Formula & System & Functional & Remark & Quadrupole coupling C_Q of ¹⁷O [MHz] \\
\hline
non-crystalline InGaZnO4 formed by cooling at 3 kelvin per picosecond & O atom (bonded to 2 In, 1 Ga and 1 Zn; 2.70 Å from the defect) at interstitial H (charge -1; as H on metal; nearest metals Ga at 1.7 Å, Zn at 1.8 Å, Ga at 2.5 Å, In at 2.9 Å and In at 3.2 Å) & HSE06 on r²SCAN geometries & such values missed their lab check; a learned potential made the glass; usually not the lowest form at this charge & 1.99 \\